Compound & Space group & Functional & Result \\
\hline
Ga₃Sb₂As & #115 & DFT-PBEsol & mass density 5.501 g cm⁻³; average nearest-neighbor distance 2.574 Å; unit cell dimension a 4.228 Å; cell length c 17.82 Å; mean interatomic distance between antimony and its 4 nearest neighbouring atoms 2.625 Å \\
Hf₃ZrSi₂N₂ & #6 & DFT-PBEsol & mass density 10.01 g cm⁻³; average nearest-neighbor distance 2.295 Å; unit cell dimension a 5.464 Å; cell length b 3.268 Å; cell length c 6.855 Å; angle β between the conventional lattice vectors a and c 105.7 degrees \\